AgInMo2O8 (space group C2/c), (001) surface by r²SCAN (remark: may be polar) → surface energy γ 0.76 J/m²
La5Ge6 (space group Cmmm), (111) facet by r²SCAN → surface energy γ 0.75 J/m²
Sc3GaO6 (space group R-3), (0001) facet by r²SCAN → surface energy γ 1.58 J/m²
TmCuW2O8 (space group P2/c), (111) facet by r²SCAN → surface energy γ 0.69 J/m²
c-HfO2, (331) facet by r²SCAN → surface energy γ 1.29 J/m²
Mg8Hg3ZnS12 (space group P1), (001) facet by r²SCAN → surface energy γ 0.49 J/m²
Ta2Mo5 (space group R-3m), (01-18) facet by r²SCAN → surface energy γ 3.44 J/m²
Cs16Hg7CdI8Br24 (space group Cm), (22-1) surface by r²SCAN → surface energy γ 0.09 J/m²
InHf6N3 (space group P21/m), (100) facet by PBEsol → surface energy γ 1.61 J/m²
CaCu3MnRu3O12 (space group R-3), (11-20) facet by r²SCAN → surface energy γ 1.47 J/m²
Ca3Au2Bi2 (space group Cmmm), (131) facet by r²SCAN → surface energy γ 0.59 J/m²
Ag8Cd4Ge3NbTe12Se4 (space group Cm), (001) surface by r2SCAN+rVV10 → surface energy γ 0.37 J/m²